First-principles data

Crystal, Symmetry, Case, Theory, Remark, Result
trigonal AlScN2, P3m1, pressurized to 5 GPa, PBEsol, -, volume strain εV -3.115 %
monoclinic Mn2SeTe, P2/m, uniaxial strain ε = +3% along [001], rSCAN, -, largest on-site spin moment 4.288 μ_B
triclinic Zr2N2O, P1, uniaxial strain ε = -4.5% along [001], LDA, -, calculated band-gap energy 1.72 eV
tetragonal MnCaSO2, P4/mmm, pressurized to 6 GPa, LDA, -, volume per atom 12.2 A^3/atom
tetragonal SnRuBa2O6, P4/mmm, uniaxial strain ε = -1% along [100], revTPSS, -, N(E) within ~0.2 eV of EF 0.258 states/eV per atom; DOS spin polarization near EF -76.49 %; largest on-site spin moment 1.456 μ_B
tetragonal Pd3Pt3Fe2, P4mm, -, EAM (force field), -, Hill shear modulus 70.43 GPa; Hill-averaged Young's modulus 191.8 GPa; c11 291.1 GPa; c12 202.7 GPa; c13 200.3 GPa; c33 287.5 GPa
RhHgPb4, I422, -, PBE, -, volume per atom 26.2 A^3/atom
orthorhombic HfAl2SrO6, Imm2, -, MACE-MPA-0 (machine-learned potential), without LO-TO splitting, highest-frequency Γ mode without LO–TO splitting 763 cm^-1